{"compound": "InSc3N4", "space_group": "R3m", "system": "+2.4% biaxial strain in the (0001) plane", "method": "r²SCAN", "volume [Å³ per atom]": 15}
{"compound": "spinel MgTi2O4", "system": "+1.2% uniaxial strain along [111]", "method": "PET-OMAD-S (machine-learned potential)", "volume [Å³ per atom]": 11}